Task: estimate the DFT-r2SCAN result for chlorine at the coincidence-lattice interface of molybdenum (110) with the oxygen-terminated (0001) face of α-quartz SiO2 (most stable site, solute coverage 1 atom per 1.19 nm², 17:6 coincidence cell, 4.7° rotation, SiO2 strained -0.9% and -4.3%) (remark: an idealized interface, with no sites tried inside the SiO2; the partner has distorted).
Answer: shortest Cl-Mo distance from the solute 2.43 Å, shortest Cl-O distance from the solute 2.74 Å, shortest Cl-Si distance from the solute 3.10 Å, q_Bader of the Cl solute -0.58 e and Voronoi volume of the Cl solute 16.8 Å3

Q: What does DFT-r2SCAN give for Cl at the symmetric Σ17 [001] tilt grain boundary with (530) boundary plane in bcc Mo (ground-state solute position, one solute per 0.87 nm² of boundary)?
A: The shortest Cl-Mo distance from the solute is 2.40 Å, the q_Bader of the Cl solute is -0.84 e and the Voronoi volume of the Cl solute is 16.4 Å3.

Task: estimate the DFT-r2SCAN result for Cl at the coincidence interface of Mo(110) with N-terminated WC-type TaN(0001) (most stable site, one solute atom per 1.05 nm², matched at 15:14 surface cells, rotated by 0.4°, TaN strained by 1.4% and -0.7%) (remark: an idealized interface, with no sites tried inside the TaN).
Answer: shortest Cl-Mo distance from the solute 2.38 Å, shortest Cl-N distance from the solute 2.62 Å, q_Bader of the Cl solute -0.72 e and Voronoi volume of the Cl solute 15.0 Å3